Calculated properties

crystal; space group; system; method; remark; result; observed
KHgBr₃; Pm3̄m, No. 221; -; HSE; -; "electronic DOS in a window of about ±0.2 eV centered on the Fermi energy 0.102 states/eV per atom; Voigt–Reuss–Hill shear modulus 8.84 GPa; VRH-averaged elastic modulus E 23.91 GPa; elastic stiffness c11 43.82 GPa; elastic stiffness c12 18.73 GPa; elastic stiffness c44 6.97 GPa"; -
NpCuNO; P4/nmm, No. 129; -; GGA-PBEsol; -; "electronic DOS in a window of about ±0.2 eV centered on the Fermi energy 1.482 states/eV per atom; spin polarization ratio near the Fermi energy 99.66 %; largest single-site spin moment (m_max) 2.623 μB"; -
Sr₂Cu₃O₅; Cmmm, No. 65; -1.6% strain applied along the [100] axis; r²SCAN; -; "electronic DOS in a window of about ±0.2 eV centered on the Fermi energy 0.304 states/eV per atom; strain energy per atom 2.108 meV/atom; applied uniaxial stress (σ > 0 for tension) -3.138 GPa"; -
LaCuZnGe₂; I4̄m2, No. 119; in the SrCuZnGe₂ lattice; optB88-vdW; -; electronic DOS in a window of about ±0.2 eV centered on the Fermi energy 0.480 states/eV per atom; -
BaPbTa₂O₆; P4/mmm, No. 123; under biaxial strain of +2% in the (001) plane, other dimensions fixed; WC; -; electronic DOS in a window of about ±0.2 eV centered on the Fermi energy 0.363 states/eV per atom; -
Pt₃Ni; P6₃/mmc, No. 194; at 8 GPa; PBEsol+SOC; -; "electronic DOS in a window of about ±0.2 eV centered on the Fermi energy 1.627 states/eV per atom; largest single-site spin moment (m_max) 0.469 μB; magnitude of the largest atomic orbital magnetic moment 0.042 μB"; -
Sc2Ni2Zn; Immm; -; GGA-PBEsol; -; electronic DOS in a window of about ±0.2 eV centered on the Fermi energy 0.640 states/eV per atom; -
W2VS3Se3; Cm; +1.5% biaxial strain in the (100) plane; DFT-LDA; -; electronic DOS in a window of about ±0.2 eV centered on the Fermi energy 0.383 states/eV per atom; -
Co₄NiCu; P6̄, No. 174; -; r2SCAN+SOC; -; "electronic DOS in a window of about ±0.2 eV centered on the Fermi energy 0.771 states/eV per atom; largest single-site spin moment (m_max) 1.896 μB; magnitude of the largest atomic orbital magnetic moment 0.071 μB"; -
Co₃Pt; I4/mmm, No. 139; -1.5% strain applied along the [001] axis; GGA-PBEsol; -; "electronic DOS in a window of about ±0.2 eV centered on the Fermi energy 1.131 states/eV per atom; spin polarization ratio near the Fermi energy -68.30 %; largest single-site spin moment (m_max) 1.744 μB; magnetocrystalline anisotropy energy (positive for an easy axis) -0.034 meV/atom; magnetocrystalline anisotropy energy density (positive for an easy axis) -0.465 MJ/m³; orbital part of the moment on the most strongly magnetic element 0.066 μB"; unstrained Co3Pt (phase not stated): magnetic anisotropy constant 2 MJ/m³ (chemically ordered)
GaAl3BSb5; R3m; -; GGA-PBEsol; -; electronic DOS in a window of about ±0.2 eV centered on the Fermi energy 0.035 states/eV per atom; -
BaSrZn₂Sn₂; P3̄m1, No. 164; -; r²SCAN; -; electronic DOS in a window of about ±0.2 eV centered on the Fermi energy 0.197 states/eV per atom; -
TiPt2S2Se4; P3m1; at 0.5 GPa; r2SCAN+D3(BJ)-ATM; -; electronic DOS in a window of about ±0.2 eV centered on the Fermi energy 0.211 states/eV per atom; -
Zr₅Te₄; I4/m, No. 87; -; DFT-LDA; -; electronic DOS in a window of about ±0.2 eV centered on the Fermi energy 0.636 states/eV per atom; -
YSi2; C2/m; -; HSE; -; "electronic DOS in a window of about ±0.2 eV centered on the Fermi energy 0.143 states/eV per atom; Voigt–Reuss–Hill shear modulus 62.13 GPa; VRH-averaged elastic modulus E 153.0 GPa; energy difference ΔE with respect to the I41/amd phase -39.43 meV/atom; Poisson's ratio (Voigt–Reuss–Hill average) 0.231; longitudinal sound velocity vl (polycrystalline) 6.584 km/s"; -
SrScNi₂Ga₂; P3̄m1, No. 164; -; rev-vdW-DF2; -; electronic DOS in a window of about ±0.2 eV centered on the Fermi energy 0.820 states/eV per atom; -
Hf₃SSe₂Te₃; P3m1, No. 156; -; rev-vdW-DF2; -; electronic DOS in a window of about ±0.2 eV centered on the Fermi energy 0.235 states/eV per atom; -
Si2CGe; Pmc21; -1.5% biaxial strain in the (100) plane; HSE12s; -; electronic DOS in a window of about ±0.2 eV centered on the Fermi energy 0.029 states/eV per atom; -
Sr₂RhCoSi₂; P4̄m2, No. 115; -; r²SCAN; -; electronic DOS in a window of about ±0.2 eV centered on the Fermi energy 0.479 states/eV per atom; -
RuCu3Al6; P3m1; -; LAK; doubtful: the cell isn't fully relaxed; electronic DOS in a window of about ±0.2 eV centered on the Fermi energy 0.196 states/eV per atom; -
GaSnBi; I4mm, No. 107; -; GGA-PBEsol; -; "electronic DOS in a window of about ±0.2 eV centered on the Fermi energy 0.499 states/eV per atom; average vF 11.23 10⁵ m/s"; -
CePtPO; P4/nmm, No. 129; at 16 GPa; revTPSS; -; electronic DOS in a window of about ±0.2 eV centered on the Fermi energy 0.903 states/eV per atom; -
TiS; P6̄m2, No. 187; -; GFN1-xTB (tight binding); -; "electronic DOS in a window of about ±0.2 eV centered on the Fermi energy 2.086 states/eV per atom; average vF 0.604 10⁵ m/s"; -
TiSiGe; Amm2, No. 38; +0.75% (010) biaxial strain; HISS; -; "electronic DOS in a window of about ±0.2 eV centered on the Fermi energy 0.155 states/eV per atom; strain energy per atom 1.498 meV/atom; avg. in-plane stress (+ = tension) 2.140 GPa"; -